{"compound": "tetragonal ordered GaP0.2As0.8", "space_group": "I-4m2", "method": "PBEsol", "hole effective mass (harmonic mean over directions) [m_0]": 0.066}
{"compound": "BN", "system": "freestanding sheet, in-plane strain: -1.5%, biaxial", "method": "LDA", "strain-induced change in total energy [meV/atom]": 14.69, "avg. in-plane σ_2D (tension > 0) [N/m]": -5.965}
{"compound": "cubic Co3AlB", "space_group": "Pm-3m", "method": "PBE", "remark": "doubtful", "ΔE_f [eV per atom]": -0.27}
{"compound": "Ni2AuSn", "space_group": "Fm-3m", "method": "PBE", "cell length a [Å]": 6.203, "density [g/cm3]": 12.05, "nearest-neighbor distance averaged over all atoms [Å]": 2.686}
{"compound": "tetragonal CaGa2Se4", "space_group": "I-4", "method": "PBE", "Debye temperature Θ_D from the average sound velocity [K]": 172.0}
{"compound": "rhombohedral InScO3", "space_group": "R32", "method": "LDA", "computed E_g^dir [eV]": 3.099}
{"compound": "trigonal Ti2MoCu3", "space_group": "P3m1", "system": "under 15 GPa", "method": "r2SCAN", "atomic volume [Å^3/atom]": 12.9}
{"compound": "hexagonal MgAuGa", "space_group": "P-62m", "system": "+2% (11-20) biaxial strain", "method": "MS2", "electronic density of states near the Fermi level (within about 0.2 eV) [states/eV per atom]": 0.317}
{"compound": "orthorhombic LaZrNO2", "space_group": "Pmma", "method": "PBEsol", "electron band mass [m_0]": 0.51}
{"compound": "B2 AgLa", "system": "+1% (001) biaxial strain", "method": "r2SCAN", "electronic density of states near the Fermi level (within about 0.2 eV) [states/eV per atom]": 0.887, "average band velocity magnitude at E_F [10⁵ m/s]": 5.195}
{"compound": "cubic KNbCl6", "space_group": "F-43m", "method": "GW (G₀W₀@PBE)", "computed bandgap [eV]": 4.17}
{"compound": "rhombohedral Y2Fe15Ga2", "space_group": "R-3m", "method": "PBE", "highest spin moment of any atom [μ_B]": 2.200}
{"compound": "trigonal Ni3Ag2Cu3Pd4", "space_group": "P3m1", "method": "PBEsol", "highest spin moment of any atom [μ_B]": 0.738}
{"compound": "chalcopyrite CuBS2", "method": "LDA", "electron band mass [m_0]": 0.44}
{"compound": "rhombohedral BaAg4PSb", "space_group": "R3m", "method": "PET-MAD-S 1.6 (machine-learned potential)", "remark": "without LO-TO splitting", "maximum zone-center phonon frequency (no LO-TO splitting) [cm^-1]": 221}
{"compound": "Ti2Ta2Si3Ge", "space_group": "Pmm2", "method": "MACE-MPA-0 (machine-learned potential)", "min. optical phonon freq. at Γ (imag. as negative) [cm^-1]": 82.26}